Ba2Zn4Bi3P [C222], (001) biaxial strain, ε = -1.5%
functional: GGA-PBEsol
volume per atom: 24.8 Å3/atom

Mg4RhPd2Au [R-3m], -2% axial strain in the [0001] direction
functional: GGA-PBEsol
lowest zone-center optical phonon frequency (negative if imaginary): 77.45 1/cm

Li3Mg2BiO6 [C2/m]
functional: MACE-MPA-0 (machine-learned potential)
remark: without LO-TO splitting
ω_max(Γ): 566 1/cm

BaSr3Ag4In4 [Pm]
functional: HSE
calculated energy band gap: 0.00 eV

CaZrSiGeO7 [P1]
functional: r²SCAN
low-frequency dielectric constant: 10.7

monoclinic WO3 [P21/c], pressurized to 5 GPa
functional: r²SCAN
remark: doubtful: two programs disagree under PBEsol
mean nearest-neighbor separation: 1.788 Å
shortest O–neighbor distance in the first coordination shell: 1.766 Å

Fr4ZnSb2 [R-3m]
functional: PET-MAD-S 1.6+D3(BJ) (machine-learned potential)
remark: without LO-TO splitting
ω_max(Γ): 303 1/cm

Hf2GeN4 [I-42d], -2.4% uniaxial strain along [001]
functional: PET-OMAD-S+D3(BJ) (machine-learned potential)
volume per atom: 12.1 Å3/atom